Calculations on the intermediate formed in water when HF2⁻ cleaves the Si-O bond of Si(CH3)(OH)2-OSiH3 (cluster model of a low-k organosilicate) (4 further explicit waters, etchant at 1 mol/L, associative path; at this point: adduct) with B3LYP-D4/C-PCM yield a Si-O distance (bond to the leaving group) of 1.747 Å, a Si-F distance (new bond) of 1.838 Å and an angle between the new bond and the bond to the leaving group of 174 degrees. Calculations on the first transition state in the aqueous cleavage of the Si-O bond of Si(CH3)2-O in the ring Si(CH3)2O(SiH2O) (a cluster model of a low-k organosilicate) by HF with H3O⁺ (3 further explicit waters, etchant at 1 mol/L, its parts already together, associative path; at this point: Si-F forms and H transfer) with B3LYP-D4/C-PCM yield a Si-O distance (bond to the leaving group) of 1.742 Å, a magnitude of the imaginary frequency of 153 cm-1, a Si-F distance (forming bond) of 2.268 Å and an angle between the forming bond and the bond to the leaving group of 81 degrees. Calculations on the saddle point for the gas-phase Si(OCH3)4 + HCOOH → Si(OCH3)3(OCHO) + CH3OH protonolysis reaction (singlet pathway) with ωB97X-D3(BJ) yield a Si-O distance (breaking bond) of 1.86 Å, a Si-O Mayer bond order (breaking bond) of 0.70, a H-O distance (breaking bond) of 1.46 Å, a H-O Mayer bond order (breaking bond) of 0.28, a Si-O distance (forming bond) of 1.83 Å and a Si-O Mayer bond order (forming bond) of 0.75. With B3LYP-D4/C-PCM, we obtain for the first transition state in the aqueous cleavage of the Si-O bond of Si(OH)2-O in the ring Si(OH)2O(SiH2O)2 (a cluster model of strained SiO2) by H3PO4 with H3O⁺ (3 further explicit waters, etchant at 1 mol/L, its parts already together, associative path; at this point: Si-O forms) a Si-O distance (bond to the leaving group) of 1.687 Å, a magnitude of the imaginary frequency of 84 cm-1, a Si-O distance (forming bond) of 2.148 Å and an angle between the forming bond and the bond to the leaving group of 176 degrees. With B3LYP-D4/C-PCM, we obtain for the second transition state in the aqueous cleavage of the Si-O bond of Si(OH)3-OB(OH)3⁻ (a cluster model of borosilicate glass) by HO2⁻ (keeping its O-O bond) (3 further explicit waters, etchant at 1 mol/L, associative path; at this point: Si-O breaks and 2 H transfers) (remark: continuum solvation is poor at so high a charge) a Si-O distance (bond to the leaving group) of 2.039 Å and a magnitude of the imaginary frequency of 876 cm-1. With B3LYP-D4/C-PCM, we obtain for the intermediate in the aqueous cleavage of the Si-O bond of Si(CH3)2-O in the ring Si(CH3)2O(SiH2O)3 (a cluster model of a low-k organosilicate) by OH⁻ (3 further explicit waters, etchant at 1 mol/L, associative path; at this point: adduct) a Si-O distance (bond to the leaving group) of 1.936 Å. Calculations on TS2 for cleavage of the Si–O bond of the SiO2 model cluster SiF3-OSi(OH)3 by H3PO4 in water (4 further explicit waters, etchant at 1 mol/L, associative path; at this point: Si-O forms) with B3LYP-D4/C-PCM yield a Si-O distance (bond to the leaving group) of 1.685 Å, a magnitude of the imaginary frequency of 73 cm-1, a Si-O distance (forming bond) of 2.899 Å and an angle between the forming bond and the bond to the leaving group of 74 degrees. With B3LYP-D4/C-PCM, we obtain for the first intermediate in the aqueous cleavage of the Si-O bond of Si(CH3)F2-OSiH3 (a cluster model of a low-k organosilicate) by water (helped by H3PO4) (3 further explicit waters, etchant at 1 mol/L, associative path; at this point: adduct) a Si-O distance (bond to the leaving group) of 1.682 Å. Calculations on the first transition state in the aqueous cleavage of the Si-O bond of Si(NH2)3-OSiH3 (a cluster model of silicon oxynitride) by water (helped by NH3) (3 further explicit waters, etchant at 1 mol/L, associative path; at this point: Si-O forms and H transfer) with B3LYP-D4/C-PCM yield a Si-O distance (bond to the leaving group) of 1.742 Å, a magnitude of the imaginary frequency of 586 cm-1, a Si-O distance (forming bond) of 1.962 Å and an angle between the forming bond and the bond to the leaving group of 179 degrees. Calculations on the second transition state in the aqueous cleavage of the Si-O bond of Si(C(CH3)3)(CH3)2-OSiH3 (a cluster model of a silylated oxide or low-k film) by F⁻ (3 further explicit waters, etchant at 1 mol/L, associative path; at this point: Si-O breaks) with B3LYP-D4/C-PCM yield a Si-O distance (bond to the leaving group) of 2.273 Å and a magnitude of the imaginary frequency of 99 cm-1.